Calculated properties

Within PBE+SOC, cubic CsPbF3 (space group Pm-3m) is found to have a heat of formation of -2.66 eV/atom. Within r2SCAN meta-GGA, CSi3O8 (space group P3m1) is found to have a heat of formation of -2.38 eV/atom.